Simulation summary

Crystal	Symmetry	Functional	Remark	m$_e$* [m_e]
Fr2K2OBrCl	I4mm	DFT (PBEsol)	-	0.32
rhombohedral La$_2$MgSiO$_6$	R$\bar{3}$	SOGGA11	-	0.79
Cd2ScIn3O8	R-3m	DFT (PBEsol)	-	0.22
monoclinic PdKCsO$_2$	C2/m	DFT (PBEsol)	-	1.56
orthorhombic Pb$_2$Ge$_3$SeTe$_4$	Imm2	r2SCAN+rVV10	-	0.16
orthorhombic ZnAg$_2$GeS$_2$Te$_2$	Fmm2	hybrid DFT (HSE06)	doubtful: the gap is so narrow that the bands may be inverted	0.12
monoclinic CdCa$_3$F$_4$Cl$_4$	Pm	r2SCAN+D3(BJ)	-	0.66
monoclinic ScAsO$_4$	P2$_1$/c	DFT (r2SCAN)	-	0.53
rhombohedral AuRb$_2$I	R$\bar{3}$m	DFT (r2SCAN)	-	0.52
rhombohedral Zn$_4$CaS$_4$Se	R3m	r2SCAN+D4	-	0.20
orthorhombic TiAgCuFr$_2$Te$_4$	C222	DFT (r2SCAN)	-	0.99
Cs₂Rb₂HFBr₂	#10	DFT (PBEsol)	doubtful	1.05
rhombohedral AlCdSbSe	R3m	TASK	-	0.17
triclinic GaKGeSeS$_3$	P1	DFT (PBEsol)	-	0.43
Cu2CdGeSe3S	P1	DFT (r2SCAN)	doubtful: the gap is so narrow that the bands may be inverted	0.06
rhombohedral ordered K$_{0.5}$Na$_{0.5}$NbO$_3$	R3m	mBEEF	-	1.19
BaPtSeO6	P312	r2SCAN+D3(BJ)	-	1.13
Pb5SSeTe3	R3m	DFT (PBEsol)	-	0.12
trigonal Zn$_3$Cd$_2$HgTe$_6$	P3m1	GLLB-SC	-	0.06
triclinic SnC$_2$N$_2$Te$_2$	P$\bar{1}$	DFT-LDA	doubtful	1.13
Sr4HfGe3O12	P-1	WC	-	0.39
tetragonal ordered Cs$_{0.5}$Rb$_{0.5}$InO$_2$	I$\bar{4}$	DFT (PBEsol)	-	0.34
tetragonal Nb$_2$YLaO$_8$	I$\bar{4}$	LAK	doubtful	3.74
rhombohedral PbBi$_2$CdO$_6$	R3	WC	-	2.95
MgCdZn3Te5	R3m	rMGGAC	-	0.18
FrScO2	I-42d	DFT (r2SCAN)	-	0.33
monoclinic Rb$_5$HBr$_3$F	Cm	optPBE-vdW	-	0.76
orthorhombic Hf$_2$PbBaO$_6$	Imm2	SG4	-	0.40
orthorhombic ordered Mg$_{0.8}$Hg$_{0.2}$Se$_{0.4}$Te$_{0.6}$	Imm2	AM05	-	0.14
Ga4Al2P5Sb	P3m1	hybrid DFT (HSE06)	-	0.19
monoclinic ordered Al$_{0.5}$In$_{0.25}$Ga$_{0.25}$Te$_{0.5}$Se$_{0.25}$S$_{0.25}$	Cm	OFR2	-	0.34
Ag2HfCl2Br4	C2/m	DFT (r2SCAN)	-	0.84